reaction Ru(C2H5)Cp(CO)2* → Ru(C2H4)Cp(CO)2* + H* on Ru(10-15) precovered with 8.9 O per nm², 1.69 nm² of surface per periodic cell
functional: RPBE//rev-vdW-DF2
remark: the layer rearranges into a higher form than its reference, and a lower one may exist; the layer has a lower arrangement that the search missed; the search may have missed a lower arrangement of the layer; further bonds break past the saddle
energy barrier for the surface reaction from the adsorbed initial state: 1.99 eV

reaction Ni(dmap)2* → Ni(dmap)* + dmap* on Al/Ni-terminated NiAl(110) precovered with 4.9 C2H5 per nm², 1.64 nm² cell, dmap: 1-dimethylamino-2-propoxide
functional: r²SCAN+rVV10//rev-vdW-DF2
remark: the same calculation in rev-vdW-DF2 missed its lab check on clean surfaces' barriers; the layer rearranges into a higher form than its reference, and a lower one may exist; the saddle is mainly another motion than the bond's breaking; DFT didn't follow the whole path
energy barrier for the surface reaction from the adsorbed initial state: 0.68 eV

the reaction AlH2(acac)* → AlH2* + acac* on Ir(111), acac: acetylacetonate
functional: optB88-vdW//rev-vdW-DF2
remark: the same calculation in rev-vdW-DF2 missed its lab check; a bond is so stretched that an adsorbate may be little more than its pieces; the barrier may be far too high, as the path may not begin at the reactant's lowest pose
energy barrier for the surface reaction from the adsorbed initial state: 2.51 eV

the reaction MoOCl* → MoO* + Cl* on Si-terminated Mo3Si(110) precovered with 14.8 Si per nm², 1.35 nm² cell
functional: r²SCAN+rVV10//rev-vdW-DF2
remark: the same calculation in rev-vdW-DF2 missed its lab check on clean surfaces' barriers; an adsorbed state may be short-lived; the layer has a lower arrangement that the search missed; the surface itself rearranges
energy barrier for the surface reaction from the adsorbed initial state: 0.46 eV

the reaction HfCpCl3* → Hf(cyclo[CCHCHCHCH])Cl3* + H* on Si-terminated HfSi(210) (axes b < c < a)
functional: r²SCAN+rVV10//rev-vdW-DF2
remark: the same calculation in rev-vdW-DF2 missed its lab check; the barrier may be too low, as DFT didn't follow the whole path
energy barrier for the surface reaction from the adsorbed initial state: 0.91 eV
transition-state energy relative to the gas-phase reactant: -1.57 eV

bond-breaking step CH3OH* → CH2OH* + H* on oxygen-precovered rhodium (111), 11.9 O nm⁻², 1.01 nm² of surface per periodic cell
functional: RPBE//rev-vdW-DF2
remark: the barrier may be too high, as the path starts above the reactants' lowest state
energy barrier for the surface reaction from the adsorbed initial state: 1.22 eV
coverage-induced shift of the transition-state energy from its clean-surface value, both relative to the gas phase: 0.24 eV

bond cleavage in adsorbed SiBr2I yielding SiBr2* + I* on the Mo/Si termination of tetragonal MoSi2(110)
functional: optB88-vdW//rev-vdW-DF2
remark: the same calculation in rev-vdW-DF2 missed its lab check; further bonds break past the saddle
energy barrier for the surface reaction from the adsorbed initial state: 0.13 eV

the reaction (CH3)3CNH2* → (CH3)3CNH* + H* on Mo(110) precovered with 2.7 CH2CHCH2 per nm², 1.12 nm² cell
functional: r²SCAN+rVV10//rev-vdW-DF2
remark: the same calculation in rev-vdW-DF2 missed its lab check on clean surfaces' barriers; the barrier may be too high, as the path starts above the reactants' lowest state
energy barrier for the surface reaction from the adsorbed initial state: 0.92 eV
coverage-induced shift of the transition-state energy from its clean-surface value, both relative to the gas phase: 0.73 eV